crystal  symmetry  case  functional  remark  result
Ru(0001), with a quarter layer of O in hcp hollows (2×2)  -  reacted SiMe3Cl (split into C3H9Si (on O) and Cl (on Ru)), coverage 0.99 per nm²  r²SCAN on r²SCAN+rVV10 geometries  other products may be lower  electron work function (EWF) with adsorbate 4.61 eV
a-InGaZnO4 (low density, 5.53 g/cc)  -  hydroxyl's H at an O vacancy holding two H (charge +2)  r2SCAN meta-GGA  such values missed their lab check, which had only other elements; a learned potential made the glass; some sites include a lasting rearrangement of the glass  mean abs(C_Q) for ²H over 8 sites 0.241 MHz; minimum magnitude of the ²H quadrupolar coupling constant C_Q over 8 sites 0.182 MHz; maximum magnitude of the ²H quadrupolar coupling constant C_Q over 8 sites 0.287 MHz; spread (1 s.d.) in the absolute value of the nuclear quadrupole coupling constant C_Q of ²H among 8 sites 0.040 MHz
EtSH adsorbed on α-cristobalite SiO2(101) with 4.9 F per nm²  -  not dissociated, surface concentration 0.61E14 cm-2  RPA+rSE@PBEsol//r²SCAN+rVV10  not checked against measurements  electronic adsorption energy ΔE_ads, exothermic negative -0.34 eV
AlEt3 adsorbed on Ge(100)-(2×1), with one H on each dimer atom  -  not dissociated, surface concentration 0.78E14 cm-2  r²SCAN+rVV10  -  q_ads (Bader, net) -0.02 e; change in vacuum level on adsorption 0.22 eV
CoSi2  Fm-3m  free-standing (111) nanofilm (thickness 1.23 nm), 12-atomic-layer slab, both surfaces Si-terminated, unrelaxed spacing of 0.77 Å to the subsurface Co layer, ordered O adlayer (8.2 atoms/nm²) on the top surface, T = 300 K, transport along [10-1]  r2SCAN meta-GGA  not checked against measurements  ballistic conductance per width G/W at -0.2 eV relative to the Fermi level 12.5 G₀/nm; ballistic conductance per width G/W at -0.1 eV relative to the Fermi level 12.3 G₀/nm; ballistic conductance per width G/W at +0.1 eV relative to the Fermi level 12.0 G₀/nm; ballistic conductance per width G/W at +0.2 eV relative to the Fermi level 11.1 G₀/nm
clean (110) facet of Mo  -  MoCl5 adsorbed on a full inhibitor layer of ethanethiol (bound by EtSH → C2H5S* + ½ H2; 5.9 per nm²), 1.54 nm² supercell  optB88-vdW//r²SCAN+rVV10  not checked against measurements; the adsorbed precursor is ionized, so this holds only at about one per cell  molecular adsorption energy (negative if bound) -2.36 eV
gas-phase dissociative electron attachment e⁻ + SiMe3(nBu) → SiMe3⁻ + nBu  -  -  r²SCAN-D4//ωB97X-D3(BJ)  not checked against measurements  reaction threshold energy from thermochemistry at 0 K 2.77 eV
gaseous [BHCl2]2  -  -  PBE0-D3(BJ)  -  R(B-H), central atom-ligand 1.337 Å; R(B-Cl), central atom-ligand 1.760 Å; IAO partial charge of the central B atom -0.01 e; q(B) of the central atom from Bader analysis 1.96 e; d(M···M), M = central atom 1.795 Å
β-SiC  -  Li interstitial, charge state +1, free-carrier scattering neglected, defect concentration 1 × 10²⁰ cm⁻³  PBEsol (partly with r²SCAN force constants) + T-matrix and Boltzmann transport  the same calculation in r2SCAN missed its lab check on dopants that give free carriers; the defect's scattering is probably a little low  average phonon-defect scattering rate at 2 THz due to force-constant changes only 0.043 ns⁻¹; average phonon-defect scattering rate at 3 THz due to force-constant changes only 0.25 ns⁻¹; average phonon-defect scattering rate at 4 THz due to force-constant changes only 0.86 ns⁻¹; average phonon-defect scattering rate at 6 THz due to force-constant changes only 4.7 ns⁻¹; average phonon-defect scattering rate at 8 THz due to force-constant changes only 25 ns⁻¹; average phonon-defect scattering rate at 12 THz due to force-constant changes only 52 ns⁻¹
Fe  Im-3m  cleavage through a sheet of Ge on Fe sites in the (110) plane, 4.55 Ge per nm² or 1 per 4 primitive cells of the plane, neutral cell, cut between atomic planes 1.97 Å apart  GGA-PBEsol  not checked against measurements  relaxed work of separation W_sep (both surfaces combined) 4.91 J/m²
gas-phase reaction H2O + Si(OH)3(Si(OH)3) → SiH(OH)3 + Si(OH)4  -  second reactant: a molecular model of an oxygen vacancy, which is an Si-Si bond; surface modeled: silica  ωB97M-V//ωB97X-D3(BJ)  -  Eckart tunnelling correction κ for the highest-energy TS at 100 °C 1.1; Eckart tunnelling correction κ for the highest-energy TS at 200 °C 1; Eckart tunnelling correction κ for the highest-energy TS at 300 °C 1; Eckart tunnelling correction κ for the highest-energy TS at 400 °C 1
EtCOOH adsorbed on bare Cu(111)  -  not dissociated, surface concentration 1.14E14 cm-2  vdW-DF2  -  shortest interfacial O-Cu bond, adsorbate O to substrate Cu 2.29 Å
beta-Si3N4  -  O interstitial adjacent to a B-for-Si substitution, charge -1, atom: B with 4 N at 1.57 to 1.65 Å, part of the defect  r2SCAN meta-GGA  -  ground-state partial charge on boron from Bader analysis 2.23 e
pristine p(2×2)-reconstructed Si(100) with buckled dimers  -  Ru atom (bonded to 9 C, and to Si of the surface) of intact adsorbed RuCp2, θ = 0.85 nm⁻²  r²SCAN on r²SCAN+rVV10 geometries  partly dissociated, with a bond stretched by over 18%  Bader effective charge of ruthenium in the ground state 0.36 e; Bader charge on Ru in the core-hole state, including the charge of the hole 0.06 e; number of electrons gained by the adsorbate on core-hole formation from Bader analysis, which overestimates the charge transfer 0.43
non-ferroelectric orthorhombic HfO2 with Pbcn symmetry  -  epitaxially strained to the (101) plane of the polar phase at +1% biaxial strain, in its own lowest-energy orientation  HSE06 on r²SCAN+rVV10 geometries  not checked against measurements  highest occupied state relative to that of the polar Pca2_1 film (anion alignment) -0.24 eV; conduction band edge relative to that of the polar Pca21 film, with levels aligned at the anions 0.07 eV
the gas-phase ion-pair formation e⁻ + SnFI2 → SnFI⁺ + I⁻ + e⁻  -  -  B2GP-PLYP-D3(BJ)//ωB97X-D3(BJ)  not checked against measurements  reaction threshold energy from thermochemistry at 0 K 7.07 eV
ScAl3  Pm-3m  H interstitial, alternative low-energy site, H coordinated by 6 Al, 2.04 Å from the nearest ideal Al position  r²SCAN+rVV10 on rescaled r²SCAN geometries  not checked against measurements  energy relative to the most stable r2SCAN site (H with 2 Al and 2 Sc neighbors) excluding zero-point energy 0.31 eV
sapphire (Al2O3)  -  P-for-O substitution, charge 0, spin 1/2, about C2 symmetry, nucleus: P with 4 Al at 2.12 to 2.24 Å, part of the defect and with the most spin  PBEsol on HSE06 geometries  -  spin-up minus spin-down electron count in the atom's Voronoi cell 0.593 electrons
single Y atom on freestanding 1H-WS2 monolayer with one S vacancy in the top S layer  -  at the saddle point for penetration through the sheet  r²SCAN+rVV10  -  sheet distortion energy (E_dist) 8.43 eV
trigonal NbLiO3  -  Mg-for-Nb substitution  r2SCAN meta-GGA  -  Bader charge of the Mg atom in charge state +2 1.75 e; Bader charge of the Mg atom in charge state +1 1.76 e; Bader charge of the Mg atom in charge state -3 1.76 e
Ir(111) with a terrace F density of 8.8 per nm²  -  etch step *IrF4 + *F → IrF5(g) (the Ir is an adatom, and takes F from the terrace), 1.02 nm² surface cell  RPBE//r²SCAN+rVV10  not checked against measurements; its electronic state is in doubt; the open-shell product is less sure  energy change on desorption of the gaseous product 0.99 eV